Q: What does HSE give for rhombohedral Hf3Ru4Al (space group R-3m, rhombohedral)?
A: The heat of formation is -1.00 eV per atom.

Task: estimate the GGA-PBEsol result for tetragonal P3Cl14Br (space group I4/m, tetragonal) ([110] axis strained uniaxially by -2%) (remark: doubtful).
Answer: direction-averaged hole mass mh (harmonic mean) 3.710 m0

Task: estimate the GGA-PBEsol result for orthorhombic In2B2NAs3 (space group Amm2, orthorhombic) (remark: without LO-TO splitting).
Answer: highest-frequency Γ mode without LO–TO splitting 1153 1/cm

Q: What does DFT-LDA give for Hf6CoTe2 (space group P-62m)?
A: The V/N is 19.3 Å^3/atom.

Task: estimate the EAM (force field) result for rhombohedral Ta5W3 (space group R32, rhombohedral) ([0001] axis strained uniaxially by -1%).
Answer: total energy per atom referenced to zero strain 0.938 meV/atom and uniaxial stress (+ tensile, − compressive) -1.711 GPa

Task: estimate the r²SCAN result for Cr4ZrSe8 (space group P-3m1) (+0.75% biaxial strain in the (0001) plane).
Answer: average DOS within approximately ±0.4 eV of the Fermi level 0.300 states/eV per atom, electron spin polarization in an energy window around EF 56.26 % and maximum local spin moment 2.819 Bohr magnetons

Task: estimate the GW (G0W0@PBEsol) result for orthorhombic Ba3SnF2 (space group Cmcm, orthorhombic) (under 1 GPa pressure).
Answer: theoretical smallest valence-to-conduction band gap at the same k-point 1.437 eV and median of the energy distribution of optical transitions 2.669 eV

Q: What does r²SCAN give for GaAlNSb (space group Cm) (Cm order with 58% unlike pairs)?
A: The V/N is 18.3 Å^3/atom.

Q: What does WC give for trigonal RuIr (space group P-3m1, trigonal) (under biaxial strain of -3% in the (0001) plane)?
A: The theoretical bandgap is 0.00 eV.

Task: estimate the r²SCAN+rVV10 result for orthorhombic As2S3 (diarsenic trisulfide) (space group Pnma, orthorhombic) (fixed As2Se3 cell).
Answer: average electron effective mass 0.36 m0

Task: estimate the RPA@r²SCAN result for trigonal Cr2S3Se (space group P3m1, trigonal).
Answer: heat of formation -0.73 eV per atom

Task: estimate the SG4 result for monoclinic Y2Ag6Al (space group C2/m, monoclinic).
Answer: V/N 19.6 Å^3/atom

Task: estimate the GGA-PBEsol result for tetragonal Y5Cu4Ga (space group P4/mmm, tetragonal).
Answer: V/N 20.5 Å^3/atom

Task: estimate the r²SCAN+D3(BJ) result for Sb3Se4 (space group R-3m) (-3.6% uniaxial strain along [11-20]).
Answer: V/N 27.5 Å^3/atom

Q: What does r²SCAN+rVV10 give for monoclinic C5FeO5 (space group C2/c, monoclinic) (under biaxial strain of -1% in the (001) plane)?
A: The total energy per atom referenced to zero strain is 0.177 meV/atom and the mean biaxial stress (tension positive) is -0.214 GPa.

Task: estimate the HSE06+D3(BJ) result for C7H3ClN2O2 (space group P-1).
Answer: theoretical smallest valence-to-conduction band gap at the same k-point 3.848 eV